Compound & Symmetry & System & Method & Result \\
\hline
ordered Si$_{0.5}$Sn$_{0.5}$ & #160 & gallium-on-silicon substitution (site 5 of 5), 6.67% Ga & DFT (PBE) & unit cell dimension a 4.244 angstrom; cell length c 53.59 angstrom; average nearest-neighbor distance at the 4-coordinate dopant site 2.614 angstrom; per-atom volume change ΔV/V$_0$ 0.429 % \\
Ta4BC & P4/mcc & - & DFT (r2SCAN) & unit cell dimension a 5.660 angstrom; cell length c 4.959 angstrom \\
wurtzite CdS & #186 & gold-on-cadmium substitution, 1 in 18 & DFT (PBEsol) & unit cell dimension a 4.108 angstrom; cell length c 6.707 angstrom; average nearest-neighbor distance at the 4-coordinate dopant site 2.454 angstrom; per-atom volume change ΔV/V$_0$ -0.668 % \\
AlSb & P3m1 & Si substituting for Al, 1 in 18 & DFT (PBEsol) & unit cell dimension a 4.361 angstrom; cell length c 7.099 angstrom; average nearest-neighbor distance at the 4-coordinate dopant site 2.645 angstrom; per-atom volume change ΔV/V$_0$ -0.311 % \\